First-principles data

the transition state of the gas-phase ligand exchange Sc(Me-amd)Cp2 + SiH2Cl2 → ScCp2Cl + SiH2ClN(C(CH3)(NCH3))(CH3), singlet path, step 1 of 2; Me-amd: N,N'-dimethylacetamidinate | ωB97X-D3(BJ) | Sc-N distance (bond that the reaction breaks) 2.24 Å | Sc-N Mayer bond order (bond that the reaction breaks) 0.53 | Si-Cl distance (bond that the reaction breaks) 2.24 Å | Si-Cl Mayer bond order (bond that the reaction breaks) 0.84 | Sc-Cl distance (bond that the reaction forms) 3.39 Å | Sc-Cl Mayer bond order (bond that the reaction forms) 0.17
first transition state for Sc–N bond cleavage in Sc(OH)F(H₂O)-NHSc(OH)₂(H₂O) (ScN cluster model) by H₃PO₄ in water, 3 further explicit waters, etchant at 1 mol/L, a path on which the metal first binds the new group; at this point: Sc-O forms | B3LYP-D4/C-PCM | Sc-N distance (bond to the leaving group) 2.172 Å | magnitude of the imaginary frequency 90 cm-1 | Sc-O distance (forming bond) 2.970 Å | angle between the forming bond and the bond to the leaving group 74 degrees